DFT results

| crystal | space group | case | method | remark | result |
|---|---|---|---|---|---|
| half-Heusler titanium nickel tin | F-43m, No. 216 | (331)-oriented surface, no spin | r2SCAN | may be polar | surface energy 2.1 J m-2 |
| BaO5Sr4 | R-3m, No. 166 | - | derived from diffusion Monte Carlo on cohesion (with LDA's fixed nodes) and from the RPA on formation and cohesion (on r2SCAN's orbitals) | - | cohesive energy missed by the RPA 0.13 eV atom⁻¹ |